{"formula": "AuPAs", "sg": "P3m1", "xc": "DFT-HSE06", "remark": "without LO-TO splitting", "highest zone-center phonon frequency [cm-1]": 304}
{"formula": "BaMnGa2Ge", "sg": "P4/mmm", "case": "under biaxial strain of +2.4% in the (100) plane", "xc": "DFT-HSE06", "remark": "without LO-TO splitting", "highest zone-center phonon frequency [cm-1]": 325}
{"formula": "CuAl", "sg": "Pm-3m", "case": "under biaxial strain of +2.4% in the (001) plane", "xc": "EAM (force field)", "remark": "without LO-TO splitting", "highest zone-center phonon frequency [cm-1]": 341}
{"formula": "Pt5Ag3", "sg": "Cmmm", "xc": "PET-OMat-S (machine-learned potential)", "remark": "without LO-TO splitting", "highest zone-center phonon frequency [cm-1]": 188}